Calculations on Fe6GeSi in P4/mmm with r²SCAN yield a percent change of axes for 1 percent of volume (a) of 0.33 and a percent change of axes for 1 percent of volume (c) of 0.34. Calculations on 2H-WTe2 in P6_3/mmc, No. 194 with r2SCAN+rVV10 yield a percent change of axes for 1 percent of volume (a) of 0.15 and a percent change of axes for 1 percent of volume (c) of 0.70. Calculations on Ga2 Ni1 Sm1 in Cmmm, No. 65 with r²SCAN yield a percent change of axes for 1 percent of volume (a) of 0.33, a percent change of axes for 1 percent of volume (b) of 0.26 and a percent change of axes for 1 percent of volume (c) of 0.41. Calculations on O5 Ti4 in I4/m, No. 87 with r2SCAN+U (remark: In frozen waves, with the same functional and other k-points, the mode nearest to the one at 177 cm⁻¹ lies at 189, so that frequency is doubtful; In frozen waves, with the same functional and other k-points, the mode nearest to the one at 539 cm⁻¹ lies at 515, so that frequency is doubtful) yield a percent change of axes for 1 percent of volume (a) of 0.36 and a percent change of axes for 1 percent of volume (c) of 0.28. With r²SCAN, we obtain for La1 Ni1 Sb1 in P6_3/mmc, No. 194 a percent change of axes for 1 percent of volume (a) of 0.24 and a percent change of axes for 1 percent of volume (c) of 0.53. Calculations on O5 Te2 in P2_1, No. 4 with r²SCAN yield a percent change of axes for 1 percent of volume (a) of 0.15, a percent change of axes for 1 percent of volume (b) of 0.25 and a percent change of axes for 1 percent of volume (c) of 0.44. With r2SCAN+rVV10, we obtain for CaPO3F·2H2O in P-1 a percent change of axes for 1 percent of volume (a) of 0.23, a percent change of axes for 1 percent of volume (b) of 0.59 and a percent change of axes for 1 percent of volume (c) of 0.24. Calculations on MgTiN2 in Pnma with r²SCAN yield a percent change of axes for 1 percent of volume (a) of 0.37, a percent change of axes for 1 percent of volume (b) of 0.30 and a percent change of axes for 1 percent of volume (c) of 0.33. Calculations on Cu4 Ge2 Hf3 in P-62m, No. 189 with r²SCAN yield a percent change of axes for 1 percent of volume (a) of 0.35 and a percent change of axes for 1 percent of volume (c) of 0.29. Calculations on Cs1 Fe1 I3 in C2/c, No. 15 with r2SCAN+U+rVV10 yield a percent change of axes for 1 percent of volume (a) of 0.32, a percent change of axes for 1 percent of volume (b) of 0.34 and a percent change of axes for 1 percent of volume (c) of 0.34. With r2SCAN+rVV10, we obtain for alpha-V2O5 in Pmmn, No. 59 a percent change of axes for 1 percent of volume (a) of 0.06, a percent change of axes for 1 percent of volume (b) of -0.09 and a percent change of axes for 1 percent of volume (c) of 1.03. Calculations on Al2 Mo3 O12 in Pbcn, No. 60 with r²SCAN yield a percent change of axes for 1 percent of volume (a) of 0.53, a percent change of axes for 1 percent of volume (b) of 0.20 and a percent change of axes for 1 percent of volume (c) of 0.26. With r2SCAN+U, we obtain for O5 Ti3 in C2/m, No. 12 a percent change of axes for 1 percent of volume (a) of 0.46, a percent change of axes for 1 percent of volume (b) of 0.16 and a percent change of axes for 1 percent of volume (c) of 0.38. With r²SCAN, we obtain for Ag2 Cr3 Ni1 Se8 in R-3m, No. 166 a percent change of axes for 1 percent of volume (a) of 0.35 and a percent change of axes for 1 percent of volume (c) of 0.29. Calculations on Co1 Ga2 Zr6 in P-62m, No. 189 with r²SCAN yield a percent change of axes for 1 percent of volume (a) of 0.32 and a percent change of axes for 1 percent of volume (c) of 0.36. Calculations on As1 La1 Pd1 in P6_3/mmc, No. 194 with r²SCAN yield a percent change of axes for 1 percent of volume (a) of 0.23 and a percent change of axes for 1 percent of volume (c) of 0.54. With r²SCAN, we obtain for Cu1 Ga3 La1 in I4mm, No. 107 a percent change of axes for 1 percent of volume (a) of 0.36 and a percent change of axes for 1 percent of volume (c) of 0.29. Calculations on Ba1 Mn2 P2 in I4/mmm, No. 139 with r²SCAN yield a percent change of axes for 1 percent of volume (a) of 0.31 and a percent change of axes for 1 percent of volume (c) of 0.39. With r²SCAN, we obtain for Y3Si4 in Cmcm a percent change of axes for 1 percent of volume (a) of 0.33, a percent change of axes for 1 percent of volume (b) of 0.27 and a percent change of axes for 1 percent of volume (c) of 0.40. Calculations on Mn1 P1 Ta1 in Pnma, No. 62 with r²SCAN yield a percent change of axes for 1 percent of volume (a) of 0.30, a percent change of axes for 1 percent of volume (b) of 0.26 and a percent change of axes for 1 percent of volume (c) of 0.44. Calculations on Li1 Nb2 O5 in Cmcm, No. 63 with r²SCAN yield a percent change of axes for 1 percent of volume (a) of 0.13, a percent change of axes for 1 percent of volume (b) of 0.44 and a percent change of axes for 1 percent of volume (c) of 0.43. Calculations on Ni2Pd in Immm with r²SCAN (remark: In frozen waves, with the same functional and other k-points, the mode nearest to the one at 249i cm⁻¹ lies at 106, so that frequency is doubtful) yield a percent change of axes for 1 percent of volume (a) of 0.32, a percent change of axes for 1 percent of volume (b) of 0.35 and a percent change of axes for 1 percent of volume (c) of 0.34. With r2SCAN+rVV10, we obtain for 1T-RhTe2 in P-3m1 a percent change of axes for 1 percent of volume (a) of 0.16 and a percent change of axes for 1 percent of volume (c) of 0.69. With r²SCAN, we obtain for Ba3 Cu3 O12 Sc4 in I4/mcm, No. 140 a percent change of axes for 1 percent of volume (a) of 0.33 and a percent change of axes for 1 percent of volume (c) of 0.34. Calculations on Sr2IrO4 in I41/acd with r²SCAN (remark: In frozen waves, with the same functional and other k-points, the mode nearest to the one at 633 cm⁻¹ lies at 658, so that frequency is doubtful) yield a percent change of axes for 1 percent of volume (a) of 0.34 and a percent change of axes for 1 percent of volume (c) of 0.33. Calculations on low-temperature phase MnBi in P6_3/mmc, No. 194 with r²SCAN yield a percent change of axes for 1 percent of volume (a) of 0.22 and a percent change of axes for 1 percent of volume (c) of 0.55. Calculations on B6 Mn5 in Cmmm, No. 65 with r²SCAN yield a percent change of axes for 1 percent of volume (a) of 0.26, a percent change of axes for 1 percent of volume (b) of 0.32 and a percent change of axes for 1 percent of volume (c) of 0.43. Calculations on Ag1 Cr1 P2 S6 in P2/c, No. 13 with r2SCAN+rVV10 yield a percent change of axes for 1 percent of volume (a) of 0.69, a percent change of axes for 1 percent of volume (b) of 0.12 and a percent change of axes for 1 percent of volume (c) of 0.16. Calculations on 6H-SrMnO3 in P63/mmc with r2SCAN+U yield a percent change of axes for 1 percent of volume (a) of 0.34 and a percent change of axes for 1 percent of volume (c) of 0.32. Calculations on B2 La1 Rh3 in P6/mmm, No. 191 with r²SCAN yield a percent change of axes for 1 percent of volume (a) of 0.29 and a percent change of axes for 1 percent of volume (c) of 0.43. With r²SCAN, we obtain for Ba1 C1 O3 in R3m, No. 160 a percent change of axes for 1 percent of volume (a) of 0.00 and a percent change of axes for 1 percent of volume (c) of 1.00. Calculations on monoclinic Fe3Se4 in C2/m with r2SCAN+rVV10 yield a percent change of axes for 1 percent of volume (a) of 0.50, a percent change of axes for 1 percent of volume (b) of 0.22 and a percent change of axes for 1 percent of volume (c) of 0.44.